Task: estimate the r2SCAN + SOC + Boltzmann transport with a constant mean free path result for ScAlGe in Cmcm (r2SCAN structure, axes a < c < b) (remark: the same calculation in r2SCAN missed its lab check).
Answer: effective carrier density derived from the magnitude of the averaged Hall coefficient at 295 K 1.75 ×10²² cm⁻³ and Hall mobility per nm of mean free path at 295 K 1.82 cm2/V·s

Q: What does LAK + Boltzmann transport with a constant mean free path give for cubic Hf₂Pd in Fd-3m (after r2SCAN structural relaxation) (remark: the same calculation in r2SCAN missed its lab check; it has a gap, or nearly one, in some functional, so may be no metal)?
A: The effective carrier density derived from the magnitude of the averaged Hall coefficient at 295 K is 0.624 ×10²² cm⁻³ and the Hall mobility per nm of mean free path at 295 K is 2.50 cm2/V·s.

Task: estimate the LAK + Boltzmann transport with a constant mean free path result for orthorhombic SrIrIn₄ in Pmma (crystal structure from r²SCAN, cell edges b, c, a in order of increasing length) (remark: the same calculation in r2SCAN missed its lab check).
Answer: effective carrier density derived from the magnitude of the averaged Hall coefficient at 295 K 0.823 ×10²² cm⁻³ and Hall mobility per nm of mean free path at 295 K 2.51 cm2/V·s

Task: estimate the r2SCAN + SOC + Boltzmann transport with a constant mean free path result for hexagonal CaCdGe in P-62m (after r2SCAN structural relaxation) (remark: the same calculation in r2SCAN missed its lab check; its Fermi surface is small, so slight doping could change this greatly).
Answer: effective carrier density derived from the magnitude of the averaged Hall coefficient at 295 K 0.0877 ×10²² cm⁻³ and Hall mobility per nm of mean free path at 295 K 2.51 cm2/V·s

Task: estimate the r2SCAN + SOC + Boltzmann transport with a constant mean free path result for Nb4AlC3 in P63/mmc (r2SCAN structure) (remark: the same calculation in r2SCAN missed its lab check; so anisotropic that a polycrystal's value can lie far from the mean).
Answer: effective carrier density derived from the magnitude of the averaged Hall coefficient at 295 K 0.640 ×10²² cm⁻³ and Hall mobility per nm of mean free path at 295 K 4.25 cm2/V·s

Q: What does LAK + Boltzmann transport with a constant mean free path give for monoclinic Sc₃NiSi₃ in C2/m (r2SCAN-optimized geometry with lattice parameters b < a < c) (remark: the same calculation in r2SCAN missed its lab check)?
A: The effective carrier density derived from the magnitude of the averaged Hall coefficient at 295 K is 1.58 ×10²² cm⁻³ and the Hall mobility per nm of mean free path at 295 K is 1.61 cm2/V·s.

Task: estimate the r2SCAN + SOC + Boltzmann transport with a constant mean free path result for tetragonal ScAu₄ in I4/m (after r2SCAN structural relaxation) (remark: the same calculation in r2SCAN missed its lab check).
Answer: effective carrier density derived from the magnitude of the averaged Hall coefficient at 295 K 2.10 ×10²² cm⁻³ and Hall mobility per nm of mean free path at 295 K 1.71 cm2/V·s

Q: What does LAK + Boltzmann transport with a constant mean free path give for orthorhombic LuPdGa in Pnma (r2SCAN-optimized geometry with lattice parameters b < a < c) (remark: the same calculation in r2SCAN missed its lab check; may not be converged; so anisotropic that a polycrystal's value can lie far from the mean)?
A: The effective carrier density derived from the magnitude of the averaged Hall coefficient at 295 K is 41.3 ×10²² cm⁻³ and the Hall mobility per nm of mean free path at 295 K is 0.109 cm2/V·s.